Calculated properties

HSE06 run on Re₂Sb₄O₁₃ in P1̄, triclinic finished: calculated Eg = 3.7 eV
r2SCAN run on Ti₄CBi₂N in P3̄m1, trigonal finished: calculated Eg = 0.0 eV
HSE06 run on C₁₈H₂₂N₂O₆ in C2, monoclinic finished: calculated Eg = 2.4 eV
HSE06 run on C₁₄H₁₀S₅ in P1̄, triclinic finished: calculated Eg = 3.0 eV